Calculated properties

When the gas-phase reaction MoCp(allyl)(CO)2 + H2 → MoCpH(CO)2 + propene is calculated with transition-state theory on r2SCAN-D4//PBE0-D3(BJ) (remark: not checked against measurements; oxidative addition wasn't searched), the log10 of the rate per molecule in s⁻¹ under 100 Pa of the co-reactant (200 °C) is -17.4, the log10 of the rate per molecule in s⁻¹ under 100 Pa of the co-reactant (300 °C) is -13.7 and the log10 of the rate per molecule in s⁻¹ under 100 Pa of the co-reactant (400 °C) is -11.0.

When the gas-phase reaction SiH3(NSi2H6) + HF → SiH3F + disilazane (NSi2H6: disilylamido) is calculated with transition-state theory on CCSD(T)//PBE0-D3(BJ) (remark: not checked against measurements; the barrier from the reactants' complex may be much higher), the log10 of the rate per molecule in s⁻¹ under 100 Pa of the co-reactant (200 °C) is -4.9, the log10 of the rate per molecule in s⁻¹ under 100 Pa of the co-reactant (300 °C) is -3.5 and the log10 of the rate per molecule in s⁻¹ under 100 Pa of the co-reactant (400 °C) is -2.5.

We ran transition-state theory on ωB97M(2)//PBE0-D3(BJ) on the gas-phase reaction Rh(EtCp)(C2H4)2 + H2 → RhH(C2H4)2 + EtCpH (remark: not checked against measurements; the saddle lies below the separated products; far from the other functionals; oxidative addition wasn't searched) and found that its log10 of the rate per molecule in s⁻¹ under 100 Pa of the co-reactant (200 °C) is -16.4, its log10 of the rate per molecule in s⁻¹ under 100 Pa of the co-reactant (300 °C) is -12.9 and its log10 of the rate per molecule in s⁻¹ under 100 Pa of the co-reactant (400 °C) is -10.4.

When the gas-phase reaction SiMe2(OMe)2 + HF → SiMe2F(OMe) + MeOH is calculated with transition-state theory on ωB97M(2)//PBE0-D3(BJ) (remark: not checked against measurements; the barrier from the reactants' complex may be much higher), the log10 of the rate per molecule in s⁻¹ under 100 Pa of the co-reactant (200 °C) is -4.3, the log10 of the rate per molecule in s⁻¹ under 100 Pa of the co-reactant (300 °C) is -3.1 and the log10 of the rate per molecule in s⁻¹ under 100 Pa of the co-reactant (400 °C) is -2.3.

When the gas-phase reaction Pt(Me-amd)2 + H2O → Pt(OH)(Me-amd) + HMe-amd (Me-amd: N,N'-dimethylacetamidinato) is calculated with transition-state theory on CCSD(T)//PBE0-D3(BJ) (remark: not checked against measurements; the saddle lies below the separated products; the barrier from the reactants' complex may be much higher), the log10 of the rate per molecule in s⁻¹ under 100 Pa of the co-reactant (200 °C) is -7.8, the log10 of the rate per molecule in s⁻¹ under 100 Pa of the co-reactant (300 °C) is -4.8 and the log10 of the rate per molecule in s⁻¹ under 100 Pa of the co-reactant (400 °C) is -3.6.

When the gas-phase reaction IrCl(CO)2 + H2 → IrH(CO)2 + HCl is calculated with transition-state theory on ωB97M(2)//PBE0-D3(BJ) (remark: not checked against measurements; the saddle lies below the separated products; oxidative addition wasn't searched), the log10 of the rate per molecule in s⁻¹ under 100 Pa of the co-reactant (200 °C) is -3.6, the log10 of the rate per molecule in s⁻¹ under 100 Pa of the co-reactant (300 °C) is -1.5 and the log10 of the rate per molecule in s⁻¹ under 100 Pa of the co-reactant (400 °C) is 0.0.

We ran transition-state theory on CCSD(T)//PBE0-D3(BJ) on the gas-phase reaction AlMe2(OiPr) + NH3 → AlMe2(NH2) + iPrOH (remark: not checked against measurements; the saddle lies below the separated products; the reactants first form a complex; the barrier from the reactants' complex may be much higher) and found that its log10 of the rate per molecule in s⁻¹ under 100 Pa of the co-reactant (200 °C) is 3.0, its log10 of the rate per molecule in s⁻¹ under 100 Pa of the co-reactant (300 °C) is 3.8 and its log10 of the rate per molecule in s⁻¹ under 100 Pa of the co-reactant (400 °C) is 3.6.

When the gas-phase reaction IrCp(cod) + NH3 → Ir(NH2)(cod) + CpH (cod: 1,5-cyclooctadiene) is calculated with transition-state theory on r2SCAN-D4//ωB97M-V (remark: not checked against measurements; the saddle lies below the separated products; a species has a lower, rearranged form; the barrier from the reactants' complex may be much higher), the log10 of the rate per molecule in s⁻¹ under 100 Pa of the co-reactant (200 °C) is -14.2, the log10 of the rate per molecule in s⁻¹ under 100 Pa of the co-reactant (300 °C) is -10.2 and the log10 of the rate per molecule in s⁻¹ under 100 Pa of the co-reactant (400 °C) is -7.4.

When the gas-phase reaction SiH2Cl2 + HF → SiH2FCl + HCl is calculated with transition-state theory on PBE0-D3(BJ) (remark: not checked against measurements; the barrier from the reactants' complex may be much higher), the log10 of the rate per molecule in s⁻¹ under 100 Pa of the co-reactant (200 °C) is -7.7, the log10 of the rate per molecule in s⁻¹ under 100 Pa of the co-reactant (300 °C) is -5.8 and the log10 of the rate per molecule in s⁻¹ under 100 Pa of the co-reactant (400 °C) is -4.4.

When the gas-phase reaction Mo(OMe)6 + NH3 → Mo(NH2)(OMe)5 + MeOH is calculated with transition-state theory on ωB97M(2)//PBE0-D3(BJ) (remark: not checked against measurements; the barrier from the reactants' complex may be much higher), the log10 of the rate per molecule in s⁻¹ under 100 Pa of the co-reactant (200 °C) is -8.2, the log10 of the rate per molecule in s⁻¹ under 100 Pa of the co-reactant (300 °C) is -6.5 and the log10 of the rate per molecule in s⁻¹ under 100 Pa of the co-reactant (400 °C) is -5.2.

When the gas-phase reaction MoO2Cl2 + H2 → MoO2HCl + HCl is calculated with transition-state theory on CCSD(T)//PBE0-D3(BJ) (remark: not checked against measurements), the log10 of the rate per molecule in s⁻¹ under 100 Pa of the co-reactant (200 °C) is -11.9, the log10 of the rate per molecule in s⁻¹ under 100 Pa of the co-reactant (300 °C) is -9.1 and the log10 of the rate per molecule in s⁻¹ under 100 Pa of the co-reactant (400 °C) is -7.1.

We ran transition-state theory on ωB97M(2)//ωB97M-V on the gas-phase reaction Si(OtBu)4 + H2S → Si(OtBu)3(SH) + tBuOH (remark: not checked against measurements; the barrier from the reactants' complex may be much higher) and found that its log10 of the rate per molecule in s⁻¹ under 100 Pa of the co-reactant (200 °C) is -17.5, its log10 of the rate per molecule in s⁻¹ under 100 Pa of the co-reactant (300 °C) is -14.1 and its log10 of the rate per molecule in s⁻¹ under 100 Pa of the co-reactant (400 °C) is -11.6.

We ran transition-state theory on ωB97M-V//PBE0-D3(BJ) on the gas-phase reaction TiCp2Me2 + HF → TiCpMe2F + CpH (remark: not checked against measurements; the barrier from the reactants' complex may be much higher) and found that its log10 of the rate per molecule in s⁻¹ under 100 Pa of the co-reactant (200 °C) is -4.7, its log10 of the rate per molecule in s⁻¹ under 100 Pa of the co-reactant (300 °C) is -3.3 and its log10 of the rate per molecule in s⁻¹ under 100 Pa of the co-reactant (400 °C) is -2.4.

We ran transition-state theory on r2SCAN-D4//PBE0-D3(BJ) on the gas-phase reaction Ni(EtCp)2 + H2 → Ni(EtCp)H + EtCpH (remark: not checked against measurements; the saddle lies below the separated products; oxidative addition wasn't searched) and found that its log10 of the rate per molecule in s⁻¹ under 100 Pa of the co-reactant (200 °C) is -10.9, its log10 of the rate per molecule in s⁻¹ under 100 Pa of the co-reactant (300 °C) is -8.3 and its log10 of the rate per molecule in s⁻¹ under 100 Pa of the co-reactant (400 °C) is -6.5.

When the gas-phase reaction Rh(hfac)3 + H2 → RhH(hfac)2 + Hhfac (hfac: hexafluoroacetylacetonato) is calculated with transition-state theory on r2SCAN-D4//PBE0-D3(BJ) (remark: not checked against measurements; oxidative addition wasn't searched), the log10 of the rate per molecule in s⁻¹ under 100 Pa of the co-reactant (200 °C) is -11.6, the log10 of the rate per molecule in s⁻¹ under 100 Pa of the co-reactant (300 °C) is -8.6 and the log10 of the rate per molecule in s⁻¹ under 100 Pa of the co-reactant (400 °C) is -6.5.

We ran transition-state theory on CCSD(T)//PBE0-D3(BJ) on the gas-phase reaction SiH3(NiPr2) + NH3 → SiH2(NH2)(NiPr2) + H2 (remark: not checked against measurements; the barrier from the reactants' complex may be much higher) and found that its log10 of the rate per molecule in s⁻¹ under 100 Pa of the co-reactant (200 °C) is -16.2, its log10 of the rate per molecule in s⁻¹ under 100 Pa of the co-reactant (300 °C) is -13.1 and its log10 of the rate per molecule in s⁻¹ under 100 Pa of the co-reactant (400 °C) is -10.8.

We ran transition-state theory on CCSD(T)//PBE0-D3(BJ) on the gas-phase reaction SiH3(NsBu2) + HF → SiH3F + HNsBu2 (remark: not checked against measurements; the barrier from the reactants' complex may be much higher) and found that its log10 of the rate per molecule in s⁻¹ under 100 Pa of the co-reactant (200 °C) is -0.1, its log10 of the rate per molecule in s⁻¹ under 100 Pa of the co-reactant (300 °C) is 0.2 and its log10 of the rate per molecule in s⁻¹ under 100 Pa of the co-reactant (400 °C) is 0.5.

When the gas-phase reaction PF3 + H2O → PF2(OH) + HF is calculated with transition-state theory on PBE0-D3(BJ) (remark: not checked against measurements; the barrier from the reactants' complex may be much higher), the log10 of the rate per molecule in s⁻¹ under 100 Pa of the co-reactant (200 °C) is -11.6, the log10 of the rate per molecule in s⁻¹ under 100 Pa of the co-reactant (300 °C) is -9.1 and the log10 of the rate per molecule in s⁻¹ under 100 Pa of the co-reactant (400 °C) is -7.3.

We ran transition-state theory on ωB97M(2)//PBE0-D3(BJ) on the gas-phase reaction Sc(dmap)3 + H2O → Sc(OH)(dmap)2 + Hdmap (dmap: 1-dimethylamino-2-propoxo) (remark: not checked against measurements; the saddle lies below the separated products; the reactants first form a complex; the barrier from the reactants' complex may be much higher) and found that its log10 of the rate per molecule in s⁻¹ under 100 Pa of the co-reactant (200 °C) is 3.3, its log10 of the rate per molecule in s⁻¹ under 100 Pa of the co-reactant (300 °C) is 3.0 and its log10 of the rate per molecule in s⁻¹ under 100 Pa of the co-reactant (400 °C) is 2.8.

When the gas-phase reaction Y(OMe)3 + H2O → Y(OH)(OMe)2 + MeOH is calculated with transition-state theory on ωB97M(2)//PBE0-D3(BJ) (remark: not checked against measurements; the saddle lies below the separated products; the reactants first form a complex; the barrier from the reactants' complex may be much higher), the log10 of the rate per molecule in s⁻¹ under 100 Pa of the co-reactant (200 °C) is 6.7 and the log10 of the rate per molecule in s⁻¹ under 100 Pa of the co-reactant (300 °C) is 6.8.

We ran transition-state theory on PBE0-D3(BJ) on the gas-phase reaction Ti(OEt)4 + H2O → Ti(OH)(OEt)3 + EtOH (remark: not checked against measurements; the saddle lies below the separated products; the barrier from the reactants' complex may be much higher) and found that its log10 of the rate per molecule in s⁻¹ under 100 Pa of the co-reactant (200 °C) is 0.1, its log10 of the rate per molecule in s⁻¹ under 100 Pa of the co-reactant (300 °C) is 0.3 and its log10 of the rate per molecule in s⁻¹ under 100 Pa of the co-reactant (400 °C) is 0.6.

We ran transition-state theory on r2SCAN-D4//PBE0-D3(BJ) on the gas-phase reaction GaMe2(OiPr) + NH3 → GaMe2(NH2) + iPrOH (remark: not checked against measurements; the saddle lies below the separated products; the reactants first form a complex; the barrier from the reactants' complex may be much higher) and found that its log10 of the rate per molecule in s⁻¹ under 100 Pa of the co-reactant (200 °C) is 4.5, its log10 of the rate per molecule in s⁻¹ under 100 Pa of the co-reactant (300 °C) is 4.1 and its log10 of the rate per molecule in s⁻¹ under 100 Pa of the co-reactant (400 °C) is 3.8.

We ran transition-state theory on CCSD(T)//PBE0-D3(BJ) on the gas-phase reaction GeMe4 + H2O → GeMe3(OH) + CH4 (remark: not checked against measurements; the barrier from the reactants' complex may be much higher) and found that its log10 of the rate per molecule in s⁻¹ under 100 Pa of the co-reactant (200 °C) is -20.8, its log10 of the rate per molecule in s⁻¹ under 100 Pa of the co-reactant (300 °C) is -16.5 and its log10 of the rate per molecule in s⁻¹ under 100 Pa of the co-reactant (400 °C) is -13.6.

We ran transition-state theory on ωB97M(2)//PBE0-D3(BJ) on the gas-phase reaction Ru(MeCp)(dmpd) + NH3 → Ru(dmpd)(NH2) + MeCpH (dmpd: 2,4-dimethylpentadienyl) (remark: not checked against measurements; the saddle lies below the separated products; the barrier from the reactants' complex may be much higher) and found that its log10 of the rate per molecule in s⁻¹ under 100 Pa of the co-reactant (200 °C) is -20.9, its log10 of the rate per molecule in s⁻¹ under 100 Pa of the co-reactant (300 °C) is -17.0 and its log10 of the rate per molecule in s⁻¹ under 100 Pa of the co-reactant (400 °C) is -14.2.